* a-In-Zn-O (cation ratio In:Zn = 1:5), Zn atom (bonded to 5 O; to 4 O without the defect; 3.67 Å from the defect) at interstitial H (charge -1; as a hydroxyl; nearest metals Zn at 2.5 Å, Zn at 2.5 Å, Zn at 2.5 Å, Zn at 2.6 Å and Zn at 3.1 Å): HSE06 on r²SCAN geometries (remark: such values missed their lab check; a learned potential made the glass; it may ionize in a larger cell; metals trap two of the electrons, and in HSE06 such forms are almost never as stable as charge +1; the sign means little, as η is near 1) ⁶⁷Zn quadrupolar coupling constant C_Q -13.4 MHz
* the reaction Ru(cymene)(tmm)* → Ru(cyclo[C(CH(CH3)2)CHCHC(CH2)CHCH])(tmm)* + H* on Ru(0001) precovered with 1.9 tmm per nm², 1.59 nm² cell, cymene: p-cymene, tmm: trimethylenemethane: rev-vdW-DF2 (remark: this method missed its lab check on clean surfaces' barriers; the barrier may be too high, as the path starts above the reactants' lowest state; it binds differently on the clean surface) change in apparent activation energy relative to the clean surface, both measured from the gas phase 1.17 eV
* TaN(10-11) surface reaction Ta(CH3)Cl2* → Ta(CH3)Cl* + Cl* (ε phase, N-terminated slab): rev-vdW-DF2 (remark: this method missed its lab check) activation barrier relative to the adsorbed reactant 0.18 eV
* gaseous Cu(OH)(dmap), name: (1-dimethylamino-2-propoxo)(hydroxo)copper: G0W0@ωB97X-D3(BJ)//ωB97X-D3(BJ) (remark: not checked against measurements) negative of the energy of occupied level 19 relative to vacuum, counted from the highest, degenerate levels grouped 12.9 eV, negative of the energy of occupied level 20 relative to vacuum, counted from the highest, degenerate levels grouped 13.3 eV, negative of the energy of occupied level 21 relative to vacuum, counted from the highest, degenerate levels grouped 13.4 eV, negative of the energy of occupied level 22 relative to vacuum, counted from the highest, degenerate levels grouped 13.5 eV, negative of the energy of occupied level 23 relative to vacuum, counted from the highest, degenerate levels grouped 13.6 eV, negative of the energy of occupied level 24 relative to vacuum, counted from the highest, degenerate levels grouped 13.6 eV
* NbC (niobium(IV) carbide) in #225, stretched along [110], otherwise unconstrained: DFT-r2SCAN (remark: past the first instability in r2SCAN) smallest Christoffel matrix eigenvalue ρv² over all directions at 10% tensile strain 120.5 GPa, smallest Christoffel matrix eigenvalue ρv² over all directions at 12.5% tensile strain 98.0 GPa, smallest Christoffel matrix eigenvalue ρv² over all directions at 20% tensile strain 32.8 GPa, smallest Christoffel matrix eigenvalue ρv² over all directions at 32.5% tensile strain -11.4 GPa
* Ti_Ga near the a-HfO2/a-InGa3Zn2O8 interface, layer: amorphous InGa3Zn2O8, distance from interface 2: 0.5 Å, bonded atoms: 4 O: DFT-HSE06 (remark: one site in one model; one charge is only metastable; the glass itself may hold the carrier; includes a wider rearrangement of the stack; not converged with the cell's size; includes rebonding) vertical transition level relative to the a-InGa3Zn2O8 valence band maximum, q = 0 → +1 2.16 eV, ionic relaxation energy in charge state +1 after a vertical transition from charge state 0 1.54 eV, mass-weighted distortion ΔQ (+1/0) 5.8 amu^½ Å
* MoN (molybdenum mononitride) in #62, Ta diffusion via vacancies, on the Mo site, paired with a V_Mo, axes b < c < a: DFT-r2SCAN (remark: not checked against measurements; the perfect host can distort, which makes this less sure) solute–vacancy binding energy (positive = attractive) 0.34 eV
* GaN (gallium mononitride), complex of a Be interstitial defect and Li replacing Ga (Be_i–Li_Ga), charge +1, spin 1/2, about Cs symmetry, nucleus: Ga with 4 N at 1.93 to 1.95 Å, 1.95 Å from the atom with the most spin, mean of 2 alike: DD-PBE0 on HSE06 geometries CQ(⁶⁹Ga) 14.6 MHz, site spin magnetisation (Voronoi-cell integration) -0.007 electrons
* Zr adatom on Zn(0001): r²SCAN+rVV10 (remark: this method missed its lab check on metal adatoms) ΔE_ads from the free atom (negative = exothermic) -3.662 eV
* 4H-carborundum in #186, complex of a Si-on-C antisite defect and O replacing C (Si_C–O_C), charge-state-specific ground-state geometry: DFT-HSE06 (remark: its two charges lie on unlike sites or axes; not checked against measurements) (+2/0) charge transition level above the VBM at -1.5% hydrostatic volume change 1.594 eV, (+2/0) charge transition level above the VBM at +1.5% hydrostatic volume change 1.553 eV, Fermi level above EV at which the stable charge state changes between +2 and 0, with -2% biaxial strain in the (001) plane 1.454 eV, Fermi level above EV at which the stable charge state changes between +2 and 0, with +2% biaxial strain in the (001) plane 1.542 eV, (+2/0) charge transition level above the VBM at -1% strain under uniaxial stress along [100], most favorable defect orientation 1.435 eV, (+2/0) charge transition level above the VBM at +1% strain under uniaxial stress along [100], most favorable defect orientation 1.518 eV
* rhombohedral dibismuth tritelluride in #166, Zn replacing Bi (Zn_Bi), Δμi = 0 for all elements, relative to the elemental phases: DFT-HSE06 (remark: not checked against measurements) defect formation energy at mid-gap -0.07 eV, energetically most favorable charge state, Fermi level halfway between VBM and CBM -1 e, defect formation energy of the -1 charge state for EF at the valence band edge 0.36 eV
* a-In-Zn-O (cation ratio In:Zn = 5:1), H atom (neighbours In at 1.82 Å (which has 5 O), In at 1.90 Å (5 O); nearest O at 2.50 and 2.66 Å) at interstitial H (charge -1; as H on metal; nearest metals In at 1.8 Å, In at 1.9 Å, Zn at 2.2 Å, Zn at 3.5 Å and In at 3.5 Å): HSE06 on r²SCAN geometries (remark: such values missed their lab check, which had only other elements; a learned potential made the glass; usually not the lowest form at this charge) C_Q(²H) 0.066 MHz, electric-field-gradient (EFG) asymmetry η 0.27
* rutile germanium oxide in #136, complex of Ga replacing Ge and As replacing Ge (Ga_Ge–As_Ge), charge-state-specific ground-state geometry: DD-r²SCAN (remark: not checked against measurements) relaxation volume ΔV_rel of the 0 charge state 1.3 Å³, biaxial strain coefficient of the formation energy, (001) plane, tensile strain positive, charge state q = 0 -27 meV/%, strain derivative of the defect formation energy under uniaxial tension along [100], charge state 0 -7 meV/%
* atomic Si on the stepped Rh(211) surface, 1.4 Si atoms/nm², most stable site: r²SCAN+rVV10 on rescaled rev-vdW-DF2 geometries (remark: the same calculation in rev-vdW-DF2 missed its lab check on pure metals; the slab may have a lower magnetic state) adsorption energy of Si referenced to solid Si, negative if exothermic -2.39 eV
* the reaction Hf(MeCp)2* → Hf(MeCp)* + (MeCp)* on Hf/N-terminated HfN(100): harmonic transition-state theory on RPBE//rev-vdW-DF2 (remark: only an estimate, as no saddle converged) lg(k_fwd/s⁻¹) at 200 °C 6.3, lg(k_fwd/s⁻¹) at 300 °C 7.6, lg(k_fwd/s⁻¹) at 400 °C 8.4, log10 of the backward rate constant in site⁻¹ s⁻¹ at 300 °C and unit coverages 5.0
* amorphous In-Ga-Zn oxide (In:Ga:Zn = 2:3:1), O atom (of a hydroxyl; neighbours In at 2.19 Å (which has 6 O), In at 2.20 Å (6 O), In at 2.32 Å (5 O); H at 1.005 Å; 1.01 Å from the defect) at interstitial H (charge +1; as a hydroxyl; nearest metals Ga at 2.6 Å, Zn at 2.6 Å, In at 2.7 Å, In at 2.7 Å and In at 2.7 Å): DFT-r2SCAN (remark: such values missed their lab check; a learned potential made the glass; the structure isn't a minimum in HSE06; includes a lasting rearrangement of the glass) C_Q (e²qQ/h) of ¹⁷O -4.50 MHz, electric-field-gradient (EFG) asymmetry η 0.73
* hexagonal La2O3 in P-3m1, Hf on La's site next to Hf on La's site, in its lowest form at each charge: HSEsol (remark: depends on the cell's size; not checked against measurements) relaxation volume for q = +2, EF at the VBM -4.8 Å³, relaxation volume at charge +2, Fermi level at the bottom of the conduction band -4.5 Å³, slope of defect formation energy vs. (001) biaxial tensile strain, charge state +2, Fermi level at VBM 291 meV/%, dE_f/dε for uniaxial stress ∥ [100] (ε > 0 in tension, q = +2, EF = E_VBM, min. over orientations) 48 meV/%, upper limit over orientations of the formation energy vs. tensile strain slope, uniaxial stress along [100], charge +2, Fermi energy at the valence band edge 65 meV/%
* diamond (carbon), complex of interstitial C and Sn at a substitutional site (C_i–Sn_C), charge -2, Cs symmetry, local vibrational mode: the 6th highest of 6 found about its light atoms, mostly of atoms other than the defect's C: DFT-r2SCAN (remark: the defect has a further local mode, which wasn't calculated) ω_harm 1398 1/cm
* zinc-blende CdTe in F-43m, vacancy of Cd next to a vacancy of Cd, in its lowest form at each charge: DD-r²SCAN (remark: not checked against measurements) min eig(Pij), elastic dipole tensor, q = -2, EF − E_VBM = 0 (positive for expansion) -13.1 eV, second-largest principal value of the elastic dipole tensor Pij at q = -2 with the Fermi level at the valence band edge (positive sign for expansion) -8.5 eV, elastic dipole tensor, max. principal value (q = -2, EF at VBM, > 0 for expansion) -7.6 eV
* reaction Ni(CO)3(NH3)(g) + e⁻ → Ni(CO)3⁻(g) + NH3⁺(g) + e⁻: CCSD(T)//ωB97X-D3(BJ) (remark: not checked against measurements; some of this molecule's thresholds have a large triples correction) Eth (thermochemical, 0 K) 9.88 eV
* amorphous Ga-Zn oxide (Ga:Zn = 2:1), O atom (of a hydroxyl; neighbours Ga at 1.88 Å (which has 4 O), Ga at 1.88 Å (4 O); H at 1.015 Å; 1.01 Å from the defect) at interstitial H (charge +1; as a hydroxyl; nearest metals Ga at 2.4 Å, Ga at 2.6 Å, Zn at 2.6 Å, Ga at 2.6 Å and Zn at 3.2 Å): LAK ΔSCF on r²SCAN geometries (remark: a learned potential made the glass; without the cell's charged background, about 0.2 eV higher per unit of positive charge) EB(O 1s) − ⟨EB(O 1s, defect-free film)⟩ 1.59 eV
* amorphous mixed oxide of indium, gallium and zinc in the atomic proportions 2:1:3, Zn atom (bonded to 4 O; 3.95 Å from the defect) at an O vacancy holding one H (charge +1; as H on metal; the missing O was bonded to 3 In and 1 Zn; nearest metals In at 2.0 Å, In at 2.1 Å, Zn at 2.5 Å, In at 2.6 Å and Zn at 3.2 Å): DFT-r2SCAN (remark: such values missed their lab check; a learned potential made the glass) ⁶⁷Zn quadrupolar coupling constant C_Q -25.0 MHz, electric-field-gradient (EFG) asymmetry η 0.80
* GaP (gallium monophosphide), P vacancy (V_P), μ_tot(q = 0) = 1 μB, μ_tot(q = -1) = 0 μB: DD-r²SCAN (remark: one charge is never the lowest (negative U); such values missed their lab check) energy released on relaxing charge state 0 from the equilibrium geometry of charge state -1 to its own 0.54 eV, energy released on relaxing charge state -1 from the equilibrium geometry of charge state 0 to its own 0.82 eV
* three-step thermal ALD of Al3Ti with Ti(CH3)Cl3, AlCl3 and H2 pulses, in that order, on Al-terminated Al3Ti(110), doses: 10 Pa for 2 s then 100 Pa for 10 s then 100 Pa for 10 s, with 5 s purges: a mean-field microkinetic model on RPBE//rev-vdW-DF2 (worse than guessing on published processes) (remark: this model missed its lab check; growth from the precursor alone may be false; the model has no sink for the precursor's carbon, so any that stays limits growth; saturation is unsure, as dense layers rebuild the surface; etching, with solid C favoured; that may be false, as this functional puts deposition too far uphill; the amount may depend on the film's assumed reach; the precursor alone deposits more if its residues can form a compound; etching may be this functional's error) net Al growth per cycle at 300 °C -11 atoms/nm², net Ti growth per cycle at 300 °C -3.8 atoms/nm²